* bare C54-TiSi$_2$(001) vs. a-SiO$_2$ (4.1 OH/nm²), initial uptake of tricarbonyl(trimethylenemethane)ruthenium after the inhibitor pyridine (100 Pa; a full layer wherever it stays), precursor partial pressure 10 Pa: transition-state theory on rev-vdW-DF2//r²SCAN+rVV10 (no better than guessing on published processes) (remark: this method missed its lab check on sticking probabilities; first steps on ideal surfaces, not a film's selectivity; one patch of a glass that a learned potential made; the limits are for a further step that takes 1 s or no time; the reference surface relaxed to a lower form; the slab has a lower form; this approach missed its lab check on selectivity; uptake on TiSi2(001) is rough) lower bound of log10 of the TiSi$_2$(001)-to-SiO$_2$ uptake-rate ratio at 250 °C -17.6, lower bound of log10 of the TiSi$_2$(001)-to-SiO$_2$ uptake-rate ratio at 350 °C -14.9, upper bound on log10(r_TiSi$_2$(001)/r_SiO$_2$) at 250 °C -15.2, upper bound on log10(r_TiSi$_2$(001)/r_SiO$_2$) at 350 °C -10.8